Calculations on intermetallic VMnFe2 (space group P4/mmm, #123) with r²SCAN yield a volume of 12 Å³ per atom.
Calculations on La5Ge2Sb2 (space group Cmce) with r2SCAN+rVV10 yield an elastic constant (C44) of 24.4 GPa, an elastic constant (C55) of 31.3 GPa and an elastic constant (C66) of 5.0 GPa.
With r²SCAN, we obtain for Ni6RhPt (space group P4/mmm) a plasma frequency of 6.15 eV, a rms Fermi velocity of 3.81 ×10⁵ m/s, a resistivity times mean free path of 6.57 ×10⁻¹⁶ Ω m², a lowest plasma frequency of 6.09 eV, a highest plasma frequency of 6.18 eV and a resistivity times mean free path along best axis of 6.36 ×10⁻¹⁶ Ω m².
With r²SCAN, we obtain for Al2CoFeHf2Pt2 (space group P-4m2, #115) a nearest neighbours (Fe–Al) of 2.70 Å, a nearest neighbours (Pt–Al) of 2.70 Å, a nearest neighbours (Hf–Co) of 2.71 Å, a nearest neighbours (Hf–Fe) of 2.71 Å and a nearest neighbours (Hf–Pt) of 2.71 Å.
With r²SCAN, we obtain for Ba2AgGa3 (space group Fmmm) a volume of 29 Å³ per atom.
Calculations on LiNbSe3 (space group Cc) with r²SCAN yield a formation energy of -1.0 eV per atom.
With r2SCAN + SOC, we obtain for BaK2SiTe4 (space group I-42m, #121) a valence split off energy of 0.42 eV, a valence spin splitting of 6 meV, a valence spin splitting coefficient α of 0.21 eV Å, a conduction spin splitting of 0.00 meV and a conduction spin splitting coefficient α of 0.05 eV Å.
Calculations on K2LaSbTe4 (space group P2/m, #10) with r2SCAN+rVV10 yield a field gradient Vzz (La) of 3.11 ×10²¹ V/m², a field gradient's asymmetry (La) of 0.60, a quadrupole coupling size (La) of 15.5 MHz, a highest NQR line (La) of 3.20 MHz, a field gradient Vzz (Sb) of 2.56 ×10²¹ V/m² and a field gradient's asymmetry (Sb) of 0.98.
Calculations on magnesium ruthenium silicide (Mg2RuSi2) (space group C2/m, #12) with r²SCAN yield a states at the Fermi level of 0.36 per eV per atom.
Calculations on magnesium chromium oxide (MgCr4O8) (space group R-3m, #166) with r2SCAN+U yield a plasma frequency of 0.67 eV, a rms Fermi velocity of 1.23 ×10⁵ m/s, a resistivity times mean free path of 148 ×10⁻¹⁶ Ω m², a lowest plasma frequency of 0.05 eV, a highest plasma frequency of 0.81 eV and a resistivity times mean free path along best axis of 99.2 ×10⁻¹⁶ Ω m².
Calculations on the Mössbauer signal from 119Sn nuclei in intermetallic La2Ir3AgSn4 (space group P-4m2, #115) with r²SCAN yield a mean isomer shift against CaSnO3 or SnO2 of 1.59 mm/s.
With r2SCAN+rVV10, we obtain for gold indium antimonide (AuInSb) (space group P3m1, #156) a states at the Fermi level of 0.50 per eV per atom.
With r2SCAN shifted to the HSE06 gap, we obtain for cesium sodium cerium oxide (Cs2Na2CeO4) (space group C2/m, #12) a refractive index at long wavelengths of 1.86, an electronic permittivity of 3.45, a refractive index at 589 nm of 1.90, a birefringence at long wavelengths of 0.073, a birefringence at 589 nm of 0.081 and a Abbe number of 26.
With r²SCAN, we obtain for intermetallic BaYSn3 (space group Cmcm, #63) a colour CIELAB (L*) of 73, a colour CIELAB (a*) of 1, a colour CIELAB (b*) of -4 and a colour CIELAB (C*) of 4.
Calculations on Cl5O2Pa2 (space group Cmmm, #65) with r2SCAN+rVV10 yield a nearest neighbours (Pa–O) of 2.07 Å and a nearest neighbours (Pa–Cl) of 2.76 Å.
With r²SCAN, we obtain for AlCuOSe (space group P4/nmm, #129) a mean Bader basin volume (Cu) of 11.7 Å³, a mean Bader basin volume (Al) of 5.8 Å³, a mean Bader basin volume (O) of 12.4 Å³ and a mean Bader basin volume (Se) of 24.3 Å³.